Computed values

Crystal, Symmetry, Functional, Relative volume change on filling with lithium [%], V_avg for Li intercalation [V], avg. E_bind of interstitial Li [eV per atom], Number of Li atoms inserted per formula unit, Energy above the convex hull of competing phases when fully loaded with lithium [meV per atom]
CuCr2O7, Cmcm, r2SCAN+U, -8.8, 3.71, 3.71, 1, 50